Calculated properties

Calculations on the (100) facet of monoclinic tungsten diphosphide (film thickness 3.7 Å) with RPBE yield an electronic density of states near the Fermi level (within about 0.2 eV) of 0.577 states/eV per atom.